Within HSE06 on r2SCAN+rVV10 geometries, an isolated slab with 6 metal-atom layers built from bulk ferroelectric Pca21 HfO2 in the (010) orientation (polar c axis, 1 O replaced with F (2 F per O) on each face of a 26 Å² surface cell) (remark: not checked against measurements) is found to have a surface energy per unit area (mean of both faces, relative to the crystal and free HF and H2O at 0 K) of 0.40 J/m^2, an energy with respect to the bulk monoclinic (P21/c) phase and isolated HF and H2O molecules at 0 K of 181.6 meV per cation, a ΔE_bulk of the parent phase relative to the m-phase (P21/c) of 72.4 meV per cation, a total-energy change per oxygen atom of the bare film replaced by 2 F, with uptake of HF and release of H2O (exothermic if negative) of -2.513 eV, an absolute electrostatic potential energy difference between the vacuum regions on either side of the slab of 0.01 eV and an IE shift vs. bare film (from bulk Ev, avg. of both faces) of 1.33 eV.
Within r2SCAN on r2SCAN+rVV10 geometries, an isolated slab with 6 metal-atom layers built from bulk non-polar Pbcn ZrO2 in the (100) orientation (indexed using lattice parameters 5.0, 5.6 and 5.2 Å, applied biaxial strain of +3%, nothing adsorbed) (remark: not checked against measurements; the Pbcn crystal isn't quite a minimum) is found to have a surface energy per unit area (mean of both faces, relative to the equally strained crystal) of 1.78 J/m^2, a ΔE vs. unstrained bulk m-phase (P21/c) of 703.3 meV per cation and an absolute electrostatic potential energy difference between the vacuum regions on either side of the slab of 0.00 eV.